When the reaction Ru(CH2CHCHCH2)(PhEt)(g) + 16 CH3CH(CH3)OH(g) → Ru(s) + 16 CH3C(CH3)O(g) + 12 CH4(g) (PhEt: ethylbenzene) is calculated with CCSD(T) with measured sublimation enthalpies, the reaction enthalpy at 298 K is -1.57 eV.
We ran RPBE//r2SCAN+rVV10 on the reaction O-H* + Ta(NtBu)(NEt2)3 → O-Ta(NtBu)(NEt2)2* + HNEt2 (first ligand exchange) on hydroxyl-terminated hexagonal La2O3(0001) with a surface OH density of 10.0 nm⁻² (slab model with a 1.20 nm² lateral cell) (remark: r2SCAN+rVV10 missed its lab check on barriers; crowded by its periodic images; includes a rearrangement after desorption) and found that its overall barrier (largest rise from any state to a later one, desorption included) is 2.32 eV.
We ran DD-RSH-CAM on a Li interstitial defect in diamond (carbon) (remark: the carriers may be the host's own; a lower state may be missing; this method missed its lab check on levels) and found that its emission width at 300 K (hole capture at charge 0) is 0.82 eV.
We ran RPBE on D8m pentatungsten trisilicide (remark: not checked against measurements) and found that its squared Drude plasma energy (along a) is 12.5 eV² and its squared Drude plasma energy (along c) is 11.1 eV².
We ran harmonic transition-state theory on RPBE//rev-vdW-DF2 on Si2Cl6(ads) → SiCl2SiCl3(ads) + Cl(ads) on Ni-terminated δ-Ni2Si(100) (axes b < a < c) (remark: the saddle is mainly another motion than the bond's breaking; the reactant is unbound in this method, so this means little) and found that its log10 of the forward rate constant in s⁻¹ (200 °C) is 7.6, its log10 of the forward rate constant in s⁻¹ (300 °C) is 8.4 and its log10 of the forward rate constant in s⁻¹ (400 °C) is 9.0.
When the Zn self-interstitial paired with Ag incorporated on the Zn sublattice in wurtzite zinc monoxide (charge +1, atom: Ag with 5 O at 2.12 to 2.59 Å and 5 Zn at 2.40 to 2.66 Å, part of the defect) is calculated with HSE06 ΔSCF on r2SCAN geometries (remark: such values missed their lab check, which had only other elements), the core-level Ag 3d binding-energy shift (relative to Ag on Zn's site at charge -1) is 2.46 eV.
When the CH2CHCHCHCHCHCHCH ring adsorbed on Cu(111) is calculated with r2SCAN+rVV10//rev-vdW-DF2 (remark: the same calculation in rev-vdW-DF2 missed its lab check), the formation energy (against CH4(g) and H2(g)) is 9.29 eV.
We ran PBEsol ΔSCF on r2SCAN+rVV10 geometries on a C atom (bonded to 3 H and C) of intact adsorbed EtOH on hydroxylated monoclinic HfO2 (-111) facet with 2.3 terminal OH and 2.3 μ-OH groups per nm² (coverage = 0.76/nm2) (remark: its lab check passed, but had no case like this) and found that its core-level C 1s binding energy (from the vacuum level of the adsorbate-free surface, calibrated to one measured line) is 290.33 eV.
We ran r2SCAN with semicore states on an O atom (bonded to 1 In, 2 Ga and 1 Zn at 1.81 to 2.35 Å) in amorphous InGaZnO4 (cooled at 270 K/ps) (defect-free, quenched sample 7) (remark: such values missed their lab check; a learned potential made the glass) and found that its quadrupole coupling C_Q of ¹⁷O is 2.29 MHz.
When one Ir atom on free-standing monolayer GaSe with one Se vacancy in the upper face (at its deepest site) is calculated with r2SCAN+rVV10, the net spin moment is 1 μB.
When a Zn atom (neighbours O at 1.91, 1.98 and 2.05 Å; nearest metal In at 3.00 Å; 2.16 Å from the defect) at an O vacancy holding one H (charge 0; as H on metal; the missing O was bonded to 1 In and 2 Zn; nearest metals In at 1.6 Å, Zn at 2.2 Å, Zn at 2.4 Å, Zn at 3.1 Å and Ga at 3.4 Å) in amorphous 1:1:2 indium-gallium-zinc oxide is calculated with HSE06 on r2SCAN geometries (remark: a learned potential made the glass; it may ionize in a larger cell; this form is never the stable one in HSE06), the net s spin on the atom (in its PAW sphere) is 0.022 electrons, the net p spin on the atom (in its PAW sphere) is 0.021 electrons and the net d spin on the atom (in its PAW sphere) is 0.010 electrons.
We ran PBEsol on Ta2Se3 (P21/m) (r2SCAN structure, axes b < a < c) and found that its product ρλ of resistivity and mean free path (constant mean free path, from the conductivity's mean over directions) is 34.1 ×10⁻¹⁶ Ω m².